dimethyl(methylthio)borane at 200 °C | B3LYP-D3(BJ) saddle energies with OrbMol vibrations in transition-state theory and a hole-coating simulation | log₁₀ of the exposure needed for conformal coating of the hole (Pa·s): 7.21
FeBe3 intermetallic [Pm-3m] | PBE | max. atomic moment: 1.58 μB | magnetisation μ0M: 0.54 T | magnitude of the spin polarization at the Fermi level: 33 % | energy advantage of parallel spin alignment over the best alternative arrangement: 114 meV per magnetic atom
CsSrPd3Sb3 [C2/m] | r2SCAN+rVV10 | atomic volume: 26.3 Å^3/atom
K2Li4O3 [I4/mmm] | r2SCAN | E_f: -1.68 eV/atom
Hg5Bi2Si4F36(0001) [P-3] | DD-RSH-CAM, with the vacuum from r2SCAN+rVV10 | DD-RSH-CAM ionization potential: 14.39 eV | DD-RSH-CAM electron affinity: 6.52 eV
potassium bismuth fluoride (KBiF4) [P4/mmm] | r2SCAN | atomic volume: 16.4 Å^3/atom
nickel rhodium arsenide (NiRh3As2) [P-4m2], (111) face | RPBE | DFT-RPBE adsorption energy E_ads of H: -0.60 eV | ΔE_CH3* (RPBE): 0.71 eV | H adsorption energy minus CH3 adsorption energy (RPBE): -1.32 eV
barium manganese oxide (Ba2MnO3) [C2/c] | r2SCAN+U | E_f: -2.60 eV/atom
Zn2Pr4P2O5 [R-3m] | r2SCAN, with faces that a learned potential relaxed and DFT didn't | nanoparticle formation energy ΔEf at a size of 5 nm, using slab models relaxed only with a machine-learned interatomic potential: -2.409 eV/atom
barium nickel copper nitride (Ba2NiCu2N2) [Cmce] | r2SCAN | ρ: 5.82 g/cc | E_coh per atom: 4.08 eV/atom | N(EF): 0.22 per eV per atom
cesium cobalt oxide (CsCo3O6) [P-31m] | r2SCAN | magnetic moment per atom: 0.00 μB per atom
Mg2Cu3Zn intermetallic [R-3m], (10-11) face | PET-MAD | transition-state energy ETS for dissociative adsorption of NH3 (ML force field for both relaxation and energies): 0.26 eV | non-dissociative NH3 adsorption energy for structures optimised and evaluated with a machine-learning interatomic potential: -0.87 eV | NH3 dissociation final-state energy EFS (adjacent fragments, ML potential energies and geometries): -1.16 eV